Calculated properties

A strontium antisite on the copper site in tetragonal SrCu2O2 in I41/amd was studied in r²SCAN with HSE06 band edges (remark: further charges may be stable), where its (+1/-1) charge transition level above the VBM equals 2.82 eV and its (+1/-1) charge transition level below the CBM equals 0.37 eV.